Calculated properties

Formula & Method & Interface energy [J/m²] \\
\hline
Pd/AlP (001) interface & r2SCAN & -1.43 \\